First-principles data

cubic Cd₄Be₃Si₃O₁₂Te in P4̄3n
functional: r2SCAN shifted to the HSE06 gap
n(0): 1.83
high-frequency dielectric constant ε_∞: 3.34
refractive index at 589 nm: 1.87
Abbe number V_d: 28
photon energy hν at the 1 per micron onset of direct absorption: 4.28 eV
calculated blueshift of the absorption onset from the bandgap: 0.03 eV

tetragonal Fr₃Mg₂F₇ in I4/mmm
functional: r2SCAN shifted to the HSE06 gap with spin–orbit coupling
n(0): 1.59
high-frequency dielectric constant ε_∞: 2.54
refractive index at 589 nm: 1.61
static electronic birefringence: 0.001
birefringence at 589 nm: 0.001
Abbe number V_d: 74

RhV3O9 in C2/c
functional: r2SCAN shifted to the HSE06 gap
n(0): 2.30
high-frequency dielectric constant ε_∞: 5.30
refractive index at 589 nm: 2.53
static electronic birefringence: 0.046
birefringence at 589 nm: 0.079
photon energy hν at the 1 per micron onset of direct absorption: 2.42 eV

BiCuF6 in C2/m
functional: r2SCAN+rVV10 shifted to the HSE06 gap
n(0): 1.97
high-frequency dielectric constant ε_∞: 3.86
refractive index at 589 nm: 2.11
static electronic birefringence: 0.288
birefringence at 589 nm: 0.444
Abbe number V_d: 6.8

monoclinic RbAgYCl₅ in C2/c
functional: r2SCAN+rVV10 shifted to the HSE06 gap
n(0): 1.71
high-frequency dielectric constant ε_∞: 2.94
refractive index at 589 nm: 1.74
static electronic birefringence: 0.032
birefringence at 589 nm: 0.037
Abbe number V_d: 37

tetragonal InPO₄ in I4₁/amd
functional: r2SCAN shifted to the HSE06 gap
n(0): 1.76
high-frequency dielectric constant ε_∞: 3.08
refractive index at 589 nm: 1.77
static electronic birefringence: 0.054
birefringence at 589 nm: 0.054
Abbe number V_d: 66
lab value: InPO4 (orthorhombic, Cmcm): refractive index = 1.608 (least principal value)

Ag2MnTi2S6 in P-31m
functional: r2SCAN shifted to the HSE06 gap
n(0): 3.62
high-frequency dielectric constant ε_∞: 13.1
refractive index at 589 nm: 3.77
static electronic birefringence: 0.410
birefringence at 589 nm: 0.612
photon energy hν at the 1 per micron onset of direct absorption: 1.26 eV

orthorhombic Tl₂CdGeO₄ in Pmn2₁
functional: r2SCAN+rVV10 shifted to the HSE06 gap
n(0): 2.20
high-frequency dielectric constant ε_∞: 4.85
refractive index at 589 nm: 2.37
static electronic birefringence: 0.170
birefringence at 589 nm: 0.299
photon energy hν at the 1 per micron onset of direct absorption: 2.83 eV

rhombohedral Li₇NpS₆ in R3
functional: r2SCAN shifted to the HSE06 gap
n(0): 2.25
high-frequency dielectric constant ε_∞: 5.07
refractive index at 589 nm: 2.49
static electronic birefringence: 0.064
birefringence at 589 nm: 0.262
photon energy hν at the 1 per micron onset of direct absorption: 2.02 eV

RbCuCl3 in C2/c
functional: r2SCAN+rVV10 shifted to the HSE06 gap
n(0): 1.83
high-frequency dielectric constant ε_∞: 3.34
refractive index at 589 nm: 1.92
static electronic birefringence: 0.144
birefringence at 589 nm: 0.211
photon energy hν at the 1 per micron onset of direct absorption: 2.72 eV

orthorhombic Cs₂SrCl₄ in Pbam
functional: r2SCAN+rVV10 shifted to the HSE06 gap
n(0): 1.60
high-frequency dielectric constant ε_∞: 2.56
refractive index at 589 nm: 1.62
static electronic birefringence: 0.009
birefringence at 589 nm: 0.010
Abbe number V_d: 49

monoclinic Y₂Ag₂TeSe₃ in Cm
functional: r2SCAN+rVV10 shifted to the HSE06 gap
n(0): 2.86
high-frequency dielectric constant ε_∞: 8.16
refractive index at 589 nm: 3.32
static electronic birefringence: 0.084
birefringence at 589 nm: 0.147
photon energy hν at the 1 per micron onset of direct absorption: 2.08 eV